Computed values

Mg2Cd2S2SeTe in Amm2, #38
functional: PET-OMat-S (machine-learned potential)
remark: without LO-TO splitting
highest zone-center phonon frequency: 330 cm⁻¹

KLaSn2O6 in P4/mmm, #123
functional: PBEsol
remark: without LO-TO splitting
highest zone-center phonon frequency: 732 cm⁻¹